Calculated properties

Mg-Ni-Al compound MgNi3Al2 [P4/mmm] by r2SCAN → spectral position of the reflectivity minimum 520 nm, reflectivity at the bottom of the spectral dip 42 %
Zr2CAs [P6_3/mmc] by r2SCAN → spectral position of the reflectivity minimum 540 nm, reflectivity at the bottom of the spectral dip 39 %
Y-Zn-Al compound Y2Zn5Al3 [P-4m2] by r2SCAN → spectral position of the reflectivity minimum 420 nm, reflectivity at the bottom of the spectral dip 56 %
B2 LuRh by r2SCAN → spectral position of the reflectivity minimum 440 nm, reflectivity at the bottom of the spectral dip 22 %
Sr-Rh-Zn compound Sr2Rh2Zn [Immm] by r2SCAN → spectral position of the reflectivity minimum 480 nm, reflectivity at the bottom of the spectral dip 42 %
Th2In [I4/mcm] by r2SCAN → spectral position of the reflectivity minimum 650 nm, reflectivity at the bottom of the spectral dip 68 %
Pt-Cu-Zn-Al compound PtCuZnAl [F-43m] by r2SCAN → spectral position of the reflectivity minimum 500 nm, reflectivity at the bottom of the spectral dip 26 %
WRu2Ir [Ama2] by r2SCAN → spectral position of the reflectivity minimum 670 nm, reflectivity at the bottom of the spectral dip 59 %
ordered Mg0.2Zn0.8Ag [P4/mmm] by r2SCAN → spectral position of the reflectivity minimum 410 nm, reflectivity at the bottom of the spectral dip 58 %
Sc-Rh-Au-In compound Sc4Rh2AuIn [R-3m] by r2SCAN → spectral position of the reflectivity minimum 570 nm, reflectivity at the bottom of the spectral dip 31 %
rhombohedral graphite (C) [R-3m] by r²SCAN+rVV10 → spectral position of the reflectivity minimum 460 nm, reflectivity at the bottom of the spectral dip 23 %
Ni-Mn-In compound Ni2MnIn [I4/mmm] by r2SCAN → spectral position of the reflectivity minimum 420 nm, reflectivity at the bottom of the spectral dip 36 %